First-principles data

Compound & Symmetry & System & Functional & Average DOS within approximately ±0.4 eV of the Fermi level [states/eV per atom] \\
\hline
Zr6RhSb2 & P31m & - & DFT (LDA) & 0.846 \\
intermetallic Ca2Zn7Al & P-4m2, tetragonal & lanthanum substituting for calcium, substituted fraction x = 1/8 & DFT-PBEsol & 0.441 \\
zirconium iridium phosphide Zr2IrP & P-1, triclinic & niobium substituting for zirconium (next to 3 Ir and 4 P), substituted fraction x = 1/16 & HSE12s & 0.504 \\
IrNi2Ge2Si & P4mm, tetragonal & - & OFR2 & 0.541 \\